First-principles data

rev-vdW-DF2 run on bare (101) surface of anatase TiO₂, ordered monolayer of the alcohol C8H18O (R-OH → RO* + H*, R = octyl, H* on a surface anion), surface density 5.17 molecules per nm², 2 in each cell (remark: not checked against measurements; protons moved, so the layer isn't quite the equation's product) finished: monolayer formation energy per molecule from the uncoated substrate and the vapor (negative values favorable) = -1.54 eV, reaction energy per unit area relative to the uncoated surface and gas-phase molecules (negative = favorable) = -8.0 eV/nm²
r²SCAN+rVV10 on rev-vdW-DF2 geometries run on (1̄11) face of bare monoclinic HfO₂, ordered monolayer of the thiol C8H18S (R-SH → RS* + H*, R = octyl, H* on a surface anion), surface density 2.29 molecules per nm², 1 in each cell (remark: not checked against measurements) finished: monolayer formation energy per molecule from the uncoated substrate and the vapor (negative values favorable) = -2.43 eV
rev-vdW-DF2 run on bare W(110), ordered monolayer of the sulfonic acid C4H10O3S (R-SO3H → RSO3* + ½ H2, R = butyl), 3.54 molecules per nm², 1 per cell (remark: not checked against measurements) finished: monolayer formation energy per molecule from the uncoated substrate and the vapor (negative values favorable) = -2.65 eV, reaction energy per unit area relative to the uncoated surface and gas-phase molecules (negative = favorable) = -9.4 eV/nm², work function Φ of the uncoated substrate = 5.11 eV
BEEF-vdW on rev-vdW-DF2 geometries run on bare Mo(110) substrate, ordered monolayer of the alkyne C6H10 (R-C≡CH → RCC* + ½ H2, R = butyl), surface density 4.09 molecules per nm², 2 in each cell (remark: not checked against measurements) finished: monolayer formation energy per molecule from the uncoated substrate and the vapor (negative values favorable) = -3.12 eV, work function Φ of the uncoated substrate = 4.79 eV
rev-vdW-DF2 run on clean alpha-Al₂O₃ (0001), ordered monolayer of the phosphonic acid C11H23O3P (R-PO(OH)2 → RPO3H* + H*, R = undec-10-enyl, H* on a surface anion), surface density 2.56 molecules per nm², 1 in each cell (remark: not checked against measurements; protons moved, so the layer isn't quite the equation's product; includes a rearrangement of the surface) finished: monolayer formation energy per molecule from the uncoated substrate and the vapor (negative values favorable) = -5.01 eV, reaction energy per unit area relative to the uncoated surface and gas-phase molecules (negative = favorable) = -12.8 eV/nm²
BEEF-vdW on rev-vdW-DF2 geometries run on bare Cu(111), ordered monolayer of the sulfonic acid C4H10O3S (R-SO3H → RSO3* + ½ H2, R = butyl), 4.55 molecules per nm², 1 per cell (remark: not checked against measurements) finished: monolayer formation energy per molecule from the uncoated substrate and the vapor (negative values favorable) = -0.86 eV, work function Φ of the uncoated substrate = 4.97 eV
r²SCAN+rVV10 on rev-vdW-DF2 geometries run on (001) face of bare monoclinic WO₃, ordered monolayer of the phosphonic acid C12H24F3O3P (R-PO(OH)2 → RPO3H* + H*, R = 12,12,12-trifluorododecyl, H* on a surface anion), surface density 1.84 molecules per nm², 1 in each cell (remark: not checked against measurements; protons moved, so the layer isn't quite the equation's product) finished: monolayer formation energy per molecule from the uncoated substrate and the vapor (negative values favorable) = -3.01 eV
BEEF-vdW on rev-vdW-DF2 geometries run on clean (100) facet of TiN, ordered monolayer of the carboxylic acid C13H26O2 (R-COOH → RCOO* + ½ H2, R = dodecyl), surface density 4.48 molecules per nm², 2 in each cell (remark: not checked against measurements) finished: monolayer formation energy per molecule from the uncoated substrate and the vapor (negative values favorable) = -2.93 eV, work function Φ of the uncoated substrate = 3.14 eV
optB88-vdW on rev-vdW-DF2 geometries run on clean (111) facet of Cu₂O, ordered monolayer of the carboxylic acid C19H38O2 (R-COOH → RCOO* + H*, R = octadecyl, H* on a surface anion), surface density 3.23 molecules per nm², 1 in each cell (remark: not checked against measurements; a non-stoichiometric surface may be more stable; protons moved, so the layer isn't quite the equation's product; includes a rearrangement of the surface) finished: monolayer formation energy per molecule from the uncoated substrate and the vapor (negative values favorable) = -3.52 eV
BEEF-vdW on rev-vdW-DF2 geometries run on bare Au(111), ordered monolayer of the thiol C2H6S (R-SH → RS* + ½ H2, R = ethyl), 4.58 molecules per nm², 1 per cell (remark: not checked against measurements; without the metal adatoms that real thiolates bind; without the herringbone reconstruction) finished: monolayer formation energy per molecule from the uncoated substrate and the vapor (negative values favorable) = -0.20 eV
r²SCAN+rVV10 on rev-vdW-DF2 geometries run on (1̄11) face of bare monoclinic ZrO₂, ordered monolayer of the carboxylic acid C13H26O2 (R-COOH → RCOO* + H*, R = dodecyl, H* on a surface anion), surface density 2.25 molecules per nm², 1 in each cell (remark: not checked against measurements) finished: monolayer formation energy per molecule from the uncoated substrate and the vapor (negative values favorable) = -3.52 eV
rev-vdW-DF2 run on OH-terminated α-quartz SiO₂(0001) with 9.7 geminal OH groups per nm², ordered monolayer of the silanetriol C12H12O3Si (O-H* + R-Si(OH)3 → O-Si(OH)2R* + H2O, R = biphenyl-4-yl), surface density 4.87 molecules per nm², 2 in each cell (remark: not checked against measurements; the silanes aren't cross-linked; includes a rearrangement of the surface) finished: monolayer formation energy per molecule from the uncoated substrate and the vapor (negative values favorable) = -0.83 eV, reaction energy per unit area relative to the uncoated surface and gas-phase molecules (negative = favorable) = -4.1 eV/nm²
r²SCAN+rVV10 on rev-vdW-DF2 geometries run on bare wurtzite ZnO(10-10), ordered monolayer of the thiol C4H10S (R-SH → RS* + H*, R = butyl, H* on a surface anion), surface density 4.47 molecules per nm², 3 in each cell (remark: not checked against measurements) finished: monolayer formation energy per molecule from the uncoated substrate and the vapor (negative values favorable) = -2.17 eV
r²SCAN+rVV10 on rev-vdW-DF2 geometries run on bare Ru(0001), ordered monolayer of the amine C4H11N (R-NH2 → RNH2*, R = butyl), 4.54 molecules per nm², 2 per cell (remark: not checked against measurements) finished: monolayer formation energy per molecule from the uncoated substrate and the vapor (negative values favorable) = -1.38 eV, work function Φ of the uncoated substrate = 5.16 eV
rev-vdW-DF2 run on bare Co(0001) substrate, ordered monolayer of the carboxylic acid C13H26O2 (R-COOH → RCOO* + ½ H2, R = dodecyl), surface density 4.76 molecules per nm², 1 in each cell (remark: not checked against measurements) finished: monolayer formation energy per molecule from the uncoated substrate and the vapor (negative values favorable) = -1.98 eV, reaction energy per unit area relative to the uncoated surface and gas-phase molecules (negative = favorable) = -9.4 eV/nm², work function Φ of the uncoated substrate = 5.23 eV